r²SCAN run on CaRuRhC2(100) slab [I-4m2, no. 119], 3.7 Å slab (remark: doubtful) finished: vacuum work function = 4.71 eV
r²SCAN run on Mg3FeAl9Si5 [P-62m], Zn substituting for Al (3-fold site), 1 in 18 (remark: doubtful) finished: substitutional energy = 0.28 eV
HSE06 run on CaPtCuGa2 [I-4m2, no. 119], V_Cu[0] center, 25-atom host supercell finished: N(E) within ~0.4 eV of EF = 0.376 states/eV per atom
HSE06+D3(BJ) run on In2Sb2Te5S [Cm, no. 8] finished: calculated E_gap = 0.00 eV